Computed values

| formula | system | method | result |
|---|---|---|---|
| gaseous MoMe2 | name: dimethylmolybdenum | ωB97M-V//ωB97X-D3(BJ) | Mo(4d) character of the hole left by vertical ionisation 50 %; Mo(5s) character of the hole left by vertical ionisation 36 %; C(2p) character of the hole left by vertical ionisation 9 %; r<sub>rms</sub> of the orbital vacated on vertical ionisation 1.6 Å |
| gaseous MoCl3(NH2) | name: amidotrichloromolybdenum | ωB97M-V//ωB97X-D3(BJ) | Mo(4d) character of the hole left by vertical ionisation 59 %; Cl(3p) character of the hole left by vertical ionisation 31 %; N(2p) character of the hole left by vertical ionisation 7 %; r<sub>rms</sub> of the orbital vacated on vertical ionisation 1.7 Å |
| gaseous Mo(OH)3 | name: trihydroxomolybdenum | ωB97M-V//ωB97X-D3(BJ) | Mo(4d) character of the hole left by vertical ionisation 73 %; O(2p) character of the hole left by vertical ionisation 16 %; Mo(5s) character of the hole left by vertical ionisation 5 %; r<sub>rms</sub> of the orbital vacated on vertical ionisation 1.4 Å |
| gaseous MoF3Cl2 | name: dichlorotrifluoromolybdenum | ωB97M-V//ωB97X-D3(BJ) | Mo(4d) character of the hole left by vertical ionisation 57 %; Cl(3p) character of the hole left by vertical ionisation 27 %; F(2p) character of the hole left by vertical ionisation 11 %; residual weight of the vertically ionized orbital after projecting out the occupied free-atom shells 4 %; r<sub>rms</sub> of the orbital vacated on vertical ionisation 1.6 Å |